Computed values

At the rev-vdW-DF2 level, the Ru(CH3NC(CH3)NCH2) surface species on the (0001) facet of Ru shows a net Bader charge on the adsorbate of -0.37 e, a work function change on adsorption (one adsorbate per 1.02 nm²) of -1.59 eV and a highest harmonic wavenumber of the adsorbate of 3063 cm-1.